DFT results

amorphous SiO$_2$ bearing 4.1 silicon-bound CH$_3$ groups per square nanometer, O atom (in a molecule with no bond to the surface; bonded to C and Si; one of 4 alike) of intact adsorbed Si(OEt)4, adsorbate coverage of 0.69 per nm² by r2SCAN ΔSCF on r2SCAN+rVV10 geometries (remark: its lab check passed, but had no case like this; one small patch, and a learned potential made the glass) → binding energy E$_b$ of the oxygen 1s level with respect to the vacuum level of the surface without adsorbates (calibrated to one measured line) 536.76 eV, O 1s chemical shift referenced to the substrate's own O 1s line -0.58 eV, O 1s initial-state shift vs. the substrate line -0.59 eV, final-state component of the O 1s CLS (referenced to the substrate line) 0.01 eV
(111)-oriented CoSi$_2$ with a bare surface ending in the atomic planes Si, Co, Si, O atom (bonded to C; O-C 1.18 Å) of intact adsorbed CoCp(CO)2, adsorbate coverage of 0.91 per nm² by RPBE ΔSCF on r2SCAN+rVV10 geometries (remark: its lab check passed, but had no case like this; partly dissociated, with a bond stretched by over 18%) → O 1s core-level binding energy relative to E$_F$ (calibrated against one experimental peak) 531.14 eV
Ir(111) surface with a 1/4 ML (2×2) oxygen overlayer in fcc hollow sites, O atom (bonded to O, and to 2 Ir of the surface) of intact adsorbed O3, adsorbate coverage of 0.98 per nm² by RPBE ΔSCF on r2SCAN+rVV10 geometries (remark: at best metastable, as a reacted form is lower) → O 1s core-level binding energy relative to E$_F$ (calibrated against one experimental peak) 531.73 eV
fluorinated wurtzite ZnO(10-10), with 11.9 F per nm², surface O atom (bonded to 3 Zn; 1.8 Å below the surface's top heavy atom; one of 4 alike) by PBEsol ΔSCF on r2SCAN+rVV10 geometries (remark: its lab check passed, but had no case like this; the surface is metastable, as it has a lower form) → O 1s core-electron binding energy (CEBE) relative to vacuum after calibration to a single measured line 536.60 eV, O 1s chemical shift referenced to the substrate's own O 1s line -0.60 eV
p(2×2) asymmetric-dimer reconstruction of clean Si(100), O atom (in OH; bonded to H, and to Si of the surface; one of 2 alike) of reacted H2O2 (split into 2 × OH (on Si)), adsorbate coverage of 0.85 per nm² by PBEsol ΔSCF on r2SCAN+rVV10 geometries (remark: other products may be lower) → binding energy E$_b$ of the oxygen 1s level with respect to the vacuum level of the surface without adsorbates (calibrated to one measured line) 537.01 eV
monoclinic HfO$_2$(010) slab contacted on both sides by TiN(001), O atom (bonded to 2 Hf at 1.96 to 1.99 Å and 1 Ti at 2.06 Å; 2.0 Å into the monoclinic HfO2(010) from the electrode's outer plane) in a stack by r2SCAN ΔSCF (remark: atoms' shifts narrowly missed their lab check; one small model of the interface; the stack has a lower, rebuilt form; the oxide's binding energies are probably too high) → O 1s core-level binding energy referenced to E$_F$ and calibrated against one experimental peak 531.02 eV
amorphous HfO2 between TaN(001) electrodes with 4.8 more O per nm², O atom (bonded to 4 Hf at 2.06 to 2.56 Å; 3.8 Å into the amorphous HfO2 from the electrode's outer plane) in a stack by LAK ΔSCF on r2SCAN geometries (remark: atoms' shifts narrowly missed their lab check; one small model of the interface; the stack has a lower, rebuilt form; the oxide's binding energies are probably too high) → O 1s core-level binding energy referenced to E$_F$ and calibrated against one experimental peak 531.41 eV
clean ($\bar{1}$11)-oriented monoclinic ZrO$_2$ surface, surface O atom (bonded to 2 Zr, and to Al of the adsorbate; 0.1 Å above the adsorbate-free surface's top heavy atom; one of 2 alike) beside reacted AlCl3 (split into AlCl2 (on O and Zr) and Cl (on Zr)), adsorbate coverage of 0.75 per nm² by HSE06 ΔSCF on r2SCAN+rVV10 geometries (remark: its lab check passed, but had no case like this; other products may be lower) → binding energy E$_b$ of the oxygen 1s level with respect to the vacuum level of the surface without adsorbates (calibrated to one measured line) 535.42 eV, O 1s chemical shift referenced to the substrate's own O 1s line 0.24 eV
bare Rh(111), O atom (bonded to 3 Rh of the surface) of reacted H2O2 (split into O (on Rh) and H2O (on Rh)), coverage 1.01 per nm² by RPBE ΔSCF on r2SCAN+rVV10 geometries (remark: other products may be lower) → O 1s core-level binding energy relative to E$_F$ (calibrated against one experimental peak) 530.16 eV
clean RuAl(110) surface, O atom (in C4O4W; bonded to C, and to Ru of the surface; O-C 1.22 Å, O-surface Ru 2.27 Å) of reacted W(CO)6 (split into C4O4W (on Al and Ru) and 2 × CO (on Ru)), adsorbate coverage of 1.00 per nm² by RPBE ΔSCF on r2SCAN+rVV10 geometries (remark: its lab check passed, but had no case like this; other products may be lower) → O 1s core-level binding energy relative to E$_F$ (calibrated against one experimental peak) 531.02 eV
hydroxylated monoclinic HfO2(-111), with 2.3 terminal OH and 2.3 bridging OH per nm², surface O atom (bonded to 3 Hf, and to Sn of the adsorbate; 1.1 Å below the adsorbate-free surface's top heavy atom) beside reacted Sn(NMe2)4 (turned into C8H25N4Sn (with H from the slab, on Hf and O)), coverage 0.76 per nm² by HSE06 ΔSCF on r2SCAN+rVV10 geometries (remark: its lab check passed, but had no case like this; other products may be lower) → binding energy E$_b$ of the oxygen 1s level with respect to the vacuum level of the surface without adsorbates (calibrated to one measured line) 535.28 eV, O 1s chemical shift referenced to the substrate's own O 1s line 0.09 eV
bare a-InGaZnO$_4$, surface O atom (bonded to Zn and In, and to Si of the adsorbate; 0.9 Å below the adsorbate-free surface's top heavy atom) beside intact adsorbed SiH3(NiPr2), adsorbate coverage of 0.86 per nm² by r2SCAN ΔSCF on r2SCAN+rVV10 geometries (remark: its lab check passed, but had no case like this; one small patch, and a learned potential made the glass; partly dissociated, with a bond stretched by over 18%; at best metastable, as a reacted form is lower; a bond of the surface opens) → binding energy E$_b$ of the oxygen 1s level with respect to the vacuum level of the surface without adsorbates (calibrated to one measured line) 537.14 eV, O 1s chemical shift referenced to the substrate's own O 1s line 1.10 eV, O 1s initial-state shift vs. the substrate line 0.66 eV, final-state component of the O 1s CLS (referenced to the substrate line) 0.44 eV